{"compound": "Al1 As2 B4 P3", "space_group": "R3m", "system": "pressurized to 6 GPa", "method": "HSE06 hybrid DFT", "calculated direct band gap [eV]": 2.273}
{"compound": "Ag2 Ba1 S2 Se2 Sn1", "space_group": "C2", "system": "(001) in-plane biaxial strain of -1%", "method": "DD-PBE0", "calculated direct band gap [eV]": 1.758}
{"compound": "ordered In0.5Al0.5Sb0.25As0.75", "space_group": "P-4m2", "system": "+1.5% uniaxial deformation along [001]", "method": "SCAN0", "calculated direct band gap [eV]": 1.817}
{"compound": "As1 Rh1 Se1", "space_group": "P2_13", "system": "(111) in-plane biaxial strain of -1.5%", "method": "MN12-SX", "calculated direct band gap [eV]": 2.211}